Al6 Ba4 O16 W1 (I$\bar{4}$m2, No. 119), (100) slab by r2SCAN (remark: perhaps lowered by a distortion) => surface energy 1.17 J/m²
Cl3 Ge1 Rb1 (Pnma, No. 62) by r2SCAN => net magnetic moment 0.00 μB per atom
EuCuIn4 (Cmcm) by r2SCAN => mean linear thermal expansion at 300 K in the full quasi-harmonic approximation by r2SCAN 23.7 10⁻⁶/K, share of the positive part of the expansion at 300 K that modes with a negative Grüneisen parameter cancel, by r2SCAN 0.00 %, product of Young's modulus and the square of r2SCAN's mean linear expansion at 300 K 31.8 J/(m³ K²)
Ge3 Si1 (Pmc2$_{1}$, No. 26) by a fit to the RPA's screening (on r²SCAN's bands) => inverse range of the screening 1.21 Å⁻¹
rhombohedral AgBiSe$_{2}$ by r²SCAN+rVV10 => bulk modulus 66 GPa
As1 Fe1 O4 (I4$_{1}$md, No. 109) by r²SCAN+U => density 5.47 g/cm³ [lab value: As1 Fe1 O4 (monoclinic, P21/c): density = 4.32 g/cm³ (single crystal, specific gravity)]
Bi1 Se4 Tl1 (P4/nbm, No. 125) by r²SCAN+rVV10 => net magnetic moment 0.00 μB per atom
MgHf3S6 (C2/m) by r²SCAN+rVV10 => plasma frequency along a 2.72 eV, plasma frequency along b 4.11 eV, plasma frequency along c 3.42 eV, highest plasma frequency of any direction 4.11 eV
calcite-type AlBO$_{3}$ (R$\bar{3}$c, No. 167), temperature: 300 by Boltzmann equation in r²SCAN => mean lattice thermal conductivity at 300 K by the Boltzmann equation in r2SCAN 44.32 W/(m K), lattice thermal conductivity in its worst direction at 300 K by the Boltzmann equation in r2SCAN 42.54 W/(m K), ratio of the best direction's lattice thermal conductivity to the worst's at 300 K by the Boltzmann equation in r2SCAN 1.06, mean width of the phonons, as a share of their frequency, at 300 K by the Boltzmann equation in r2SCAN 0.55 %, share of the lattice thermal conductivity that is tunnelling between modes at 300 K by the Boltzmann equation in r2SCAN 1.03 %
Ag3 Au3 Ta2 Te8 (R3m, No. 160) by HSE06 => calculated least direct gap 2.03 eV
Ga1 Sn2 Ta5 (I4/mcm, No. 140), (001) slab by r2SCAN => surface energy 1.95 J/m²
Cu6 Ge1 O22 Ta6 Ti1 (R$\bar{3}$, No. 148) by r²SCAN+U => volume 11.3 Å³ per atom